{"compound": "amorphous SiO2 with 4.1 OH per nm²", "system": "GeH4 adsorbed, 1.45 nm² cell", "method": "transition-state theory on optB88-vdW//r2SCAN+rVV10", "remark": "not checked against measurements; one patch of a glass that a learned potential made; the reference surface relaxed to a lower form; the slab has a lower form", "Arrhenius activation energy of molecular desorption (250 °C) [eV]": 0.31, "log10 of the rate constant of molecular desorption in s⁻¹ (150 °C)": 10.5, "log10 of the rate constant of molecular desorption in s⁻¹ (250 °C)": 11.2, "log10 of the rate constant of molecular desorption in s⁻¹ (350 °C)": 11.7, "log10 of the rate constant of molecular desorption in s⁻¹ (450 °C)": 12.0}
{"compound": "As dangling bond (backed by one As, one Ga and one In) with added F near the interface of Al2O3 on As-terminated In0.5Ga0.5As(001)", "system": "interface 1 (Al₂O₃ on the upper As-terminated In₀.₅Ga₀.₅As(001) face), 0.9 Å into the In₀.₅Ga₀.₅As", "method": "HSE", "remark": "one site in one model; the passivant doesn't stay bonded at the defect; the defect moves or rebonds away from this site", "net spin moment (charge state -1) [μB]": 1, "length of the F atom's shortest bond, to Al (charge state -1) [Å]": 1.681, "intrinsic atomic orbital (IAO) charge of the F atom (charge state -1) [e]": -0.58, "largest Hirshfeld spin of one atom, on As (charge state -1) [μB]": 0.54}
{"compound": "dissociation of ZrClBr into ZrCl and Br in the gas phase", "method": "PBE0-D3(BJ)//ωB97X-D3(BJ)", "remark": "not checked against measurements; a ground state's spin is unsure", "bond dissociation energy at 0 K [eV]": 4.62}
{"compound": "the gas-phase reaction [In(OtBu)]2 → 2 In(OtBu)", "method": "a collision-limit estimate on r2SCAN-D4//PBE0-D3(BJ)", "remark": "not checked against measurements", "log10 of an upper bound on the high-pressure rate constant in s⁻¹ (200 °C)": 3.5, "log10 of an upper bound on the high-pressure rate constant in s⁻¹ (300 °C)": 6.4, "log10 of an upper bound on the high-pressure rate constant in s⁻¹ (400 °C)": 8.4}